RPBE predicts that migration of O atoms along the symmetric Σ7 [1̄11] tilt grain boundary on the (321) plane in fcc Cu (remark: the same calculation in r2SCAN missed its lab check) has an activation energy for diffusion along [1̄11] (including any defect formation energy) of 0.49 eV, an activation energy for diffusion along [14̄5] (including any defect formation energy) of 0.49 eV, an activation energy difference relative to bulk diffusion, along the easiest direction of 0.03 eV and a difference between grain-boundary and bulk activation energies plus segregation energy (lowest-barrier direction) of -0.75 eV.
RPBE gives Ti diffusion along the Σ11 (113)[1-10] symmetric tilt grain boundary in fcc Al (remark: the same calculation in r2SCAN missed its lab check) an activation energy for diffusion along [11̄0] (including any defect formation energy) of 1.57 eV and an activation energy for diffusion along [332̄] (including any defect formation energy) of 2.08 eV.
r²SCAN gives Mn grain-boundary diffusion in fcc Ir along the Σ5 (310)[001] symmetric tilt boundary (remark: this method missed its lab check; may depend on the cell's width) an activation energy for diffusion along [001] (including any defect formation energy) of 2.27 eV, an activation energy difference relative to bulk diffusion, along the easiest direction of -2.01 eV and a difference between grain-boundary and bulk activation energies plus segregation energy (lowest-barrier direction) of -2.24 eV.